DFT results

* SiH2I adsorbed on Si-terminated tetragonal MoSi2(112) precovered with 1.8 C6H6 per nm², 1.65 nm² cell: rev-vdW-DF2 shortest bond from adsorbate Si to surface Mo 2.50 Å, shortest bond from adsorbate Si to surface Si 2.55 Å, shortest bond from adsorbate I to surface Si 2.77 Å, Si-H bond length within the adsorbate 1.51 Å, Si-I bond length within the adsorbate 2.82 Å